icosahedral boron arsenide (B6As)
functional: DFT (PBEsol)
calculated electronic band gap: 2.62 eV
measured: band gap 3.47 eV